Simulation summary

Q: What does r2SCAN give for Sr$_{2}$CuInO$_{3}$S [P4/nmm] (+0.8% biaxial strain in the (001) plane) (remark: without LO-TO splitting)?
A: The highest phonon wavenumber at q = 0 (without LO–TO splitting) is 633 1/cm.

Task: estimate the r2SCAN result for Ga$_{3}$AlBAs$_{5}$ [Imm2].
Answer: calculated energy band gap 0.82 eV

Task: estimate the HSE06 result for Sr2Y2AgAuSe2Te4 [Amm2].
Answer: highest phonon frequency at q = 0 for the cell used in the calculation 172.9 1/cm and enthalpy of mixing ΔH$_{mix}$ from the Cmcm end members SrYAuSeTe$_{2}$ and SrYAgSeTe$_{2}$ -0.471 meV/atom

Q: What does r2SCAN give for Mg$_{3}$ZnO$_{4}$ [R$\bar{3}$m]?
A: The ΔH$_{f}$ is -2.67 eV/atom.

Q: What does LDA give for LaPt$_{2}$As$_{2}$ [I4/mmm]?
A: The ΔH$_{f}$ is -0.91 eV/atom.

Q: What does LDA give for Mg$_{3}$Zn$_{4}$S$_{5}$Se$_{2}$ [R3m] (remark: doubtful: it includes the strain energy of another functional's geometry)?
A: The ΔH$_{f}$ is -1.04 eV/atom.

Q: What does LDA give for Cs2LiRhCl6 [P-3m1]?
A: The calculated direct gap E$_{g}$,dir is 1.619 eV.

Q: What does PBEsol give for BaSe$_{3}$ (barium triselenide) [Cmcm]?
A: The Voigt–Reuss–Hill shear modulus is 8.47 GPa, the Young's modulus E in the Hill approximation is 22.37 GPa, the total-energy difference E − E_P$\bar{4}$21m is 85.00 meV/atom, the Hill-averaged Poisson ratio is 0.320, the polycrystalline longitudinal sound velocity is 2.572 km/s and the isotropic aggregate V$_{S}$ is 1.323 km/s.